Computed values

Ba₂LaTaO₆ [Pmm2, orthorhombic], at 2 GPa | PET-OMat-S (machine-learned potential) | mean atomic volume 18.1 Å^3/atom
MgPbGe₂N₄ [Cm, monoclinic] | DFT-PBE | mean atomic volume 14.4 Å^3/atom